First-principles data

revPBE+D3 predicts that cubic ordered Al$_{0.25}$Ga$_{0.75}$P [P$\bar{4}$3m, No. 215] (remark: doubtful: it includes the strain energy of another functional's geometry) has an energy of mixing from AlP and GaP in the F-43m structure of 1.520 meV/atom.